{"formula": "ZrPtS4", "sg": "P2/m", "case": "-3% biaxial strain in the (100) plane", "xc": "PBE+rVV10L", "remark": "doubtful", "mean electron effective mass [electron masses]": 0.63}
{"formula": "O2Ti", "sg": "P3_121, #152", "case": "ε_[0001] = +1%, uniaxial", "xc": "rSCAN", "mean electron effective mass [electron masses]": 1.22, "expt.": "unstrained O2Ti (anatase, I41/amd): electron mass 1 m_e (approximate)"}
{"formula": "La3O6Y", "sg": "P3m1, #156", "case": "+1% (0001) biaxial strain, out-of-plane dimension fixed", "xc": "DFT-PBE", "remark": "doubtful", "mean electron effective mass [electron masses]": 1.26}
{"formula": "LiNbO6RbTa", "sg": "R3m, #160", "xc": "DFT-PBEsol", "mean electron effective mass [electron masses]": 0.76}
{"formula": "GeO8SiSn2", "sg": "C2, #5", "xc": "mBJ", "mean electron effective mass [electron masses]": 0.65}
{"formula": "CdS4Y2 thiospinel", "case": "+3% (001) biaxial strain, out-of-plane dimension fixed", "xc": "DFT-PBEsol", "mean electron effective mass [electron masses]": 0.21}
{"formula": "Sr2ZnN2", "sg": "I4/mmm", "case": "+2% biaxial strain in the (100) plane, other dimensions held", "xc": "DFT-PBEsol", "mean electron effective mass [electron masses]": 0.30}
{"formula": "GeO8Si3", "sg": "Pmmm, #47", "xc": "DFT-PBE", "mean electron effective mass [electron masses]": 0.41}
{"formula": "GeNa2O3", "sg": "Cmc2_1, #36", "xc": "PBE+D3", "mean electron effective mass [electron masses]": 0.43}
{"formula": "Cd3S4Zn", "sg": "P3m1, #156", "case": "under biaxial strain of +1.2% in the (0001) plane", "xc": "DFT-PBE", "mean electron effective mass [electron masses]": 0.13}
{"formula": "AsCa4NaO3", "sg": "P-6m2, #187", "xc": "RPBE", "mean electron effective mass [electron masses]": 0.36}
{"formula": "Rb2CdSeSO6", "sg": "R-3m", "xc": "DFT (r2SCAN)", "mean electron effective mass [electron masses]": 0.69}
{"formula": "Ge2S5Sc2", "sg": "P-3m1, #164", "xc": "DFT (LDA)", "mean electron effective mass [electron masses]": 0.36}
{"formula": "Ag2BiO3", "sg": "Pc", "xc": "DFT-PBEsol", "remark": "doubtful: it relaxed to a cell whose proportions differ from the given one's by over 8%", "mean electron effective mass [electron masses]": 1.62}
{"formula": "Zn4S3O", "sg": "Cm", "case": "+2.4% biaxial strain in the (010) plane", "xc": "PBEsol+D3", "mean electron effective mass [electron masses]": 0.16}
{"formula": "cubic CdF3Rb", "xc": "DFT-PBEsol", "mean electron effective mass [electron masses]": 0.42}
{"formula": "Al3Ga2N5", "sg": "I-4m2, #119", "case": "external pressure of 6 GPa", "xc": "DFT-PBE", "mean electron effective mass [electron masses]": 0.26}
{"formula": "C3Si2Ti", "sg": "P3m1, #156", "xc": "DFT-PBE", "remark": "doubtful: the k-points may have missed a band edge, or a crossing of bands", "mean electron effective mass [electron masses]": 1.06}
{"formula": "Lu2O6ScY", "sg": "R3, #146", "case": "under biaxial strain of +0.5% in the (11-20) plane", "xc": "DFT (r2SCAN)", "mean electron effective mass [electron masses]": 0.54}
{"formula": "Al2GaN3", "sg": "Cm, #8", "xc": "DFT-PBEsol", "mean electron effective mass [electron masses]": 0.27}
{"formula": "GaP", "sg": "R-3m, #166", "case": "under biaxial strain of +1% in the (11-20) plane", "xc": "PBE+D4", "remark": "doubtful", "mean electron effective mass [electron masses]": 0.26, "expt.": "GaP (F-43m): electron mass 0.25 m_e (n-type, cyclotron mass, B along [100], pulsed-field cyclotron resonance)"}
{"formula": "Ge2HfN8Si3", "sg": "Pm, #6", "case": "under biaxial strain of +1.6% in the (100) plane", "xc": "DFT-PBE", "mean electron effective mass [electron masses]": 0.44}
{"formula": "VPO5", "sg": "C2/c", "xc": "DFT (r2SCAN)", "mean electron effective mass [electron masses]": 0.99}
{"formula": "Pb4S2SeTe", "sg": "Pm, #6", "xc": "MS2", "remark": "doubtful", "mean electron effective mass [electron masses]": 0.94}